First-principles data

With MACE-MPA-0 (machine-learned potential), we obtain for tetragonal MgCu2Sr2O2Se2 (No. 139) a lowest optical phonon at the zone centre (negative if imaginary) of 22.61 cm⁻¹.
Calculations on cubic AuPtCaSr (No. 216) with PBEsol yield a lowest optical phonon at the zone centre (negative if imaginary) of 50.50 cm⁻¹, an electron-phonon coupling constant λ of 0.349 and an electrons' mean free path at 300 K of 9.842 nm.
Calculations on monoclinic ordered In0.5Al0.5S (No. 15) (in the unit cell of InAlSe2) with r2SCAN yield a lowest optical phonon at the zone centre (negative if imaginary) of 25.85 cm⁻¹.
Calculations on orthorhombic BiInOTe (No. 67) (at a pressure of 1.5 GPa) with MACE-MPA-0 (machine-learned potential) yield a lowest optical phonon at the zone centre (negative if imaginary) of -68.39 cm⁻¹.
With PBEsol, we obtain for alpha-germanium monotelluride (at a pressure of 2 GPa) a lowest optical phonon at the zone centre (negative if imaginary) of 68.15 cm⁻¹ and a lattice thermal conductivity along the c axis at 300 K of 5.389 W/(m K). Experimentally, GeTe (R3m) at ambient pressure has a thermal conductivity of 3 W/(m K) (300 K, lattice part).
Calculations on CdAlGaSe2Te2 (C2) with MACE-MPA-0 (machine-learned potential) yield a lowest optical phonon at the zone centre (negative if imaginary) of 53.10 cm⁻¹.
With PET-OMAD-S (machine-learned potential), we obtain for tetragonal SnLiCa (No. 139) a lowest optical phonon at the zone centre (negative if imaginary) of 69.87 cm⁻¹.
With PET-MAD-S 1.6 (machine-learned potential), we obtain for orthorhombic ordered In0.5Al0.5P0.5Sb0.5 (No. 25) (in the unit cell of InAlAsSb) a lowest optical phonon at the zone centre (negative if imaginary) of 40.89 cm⁻¹.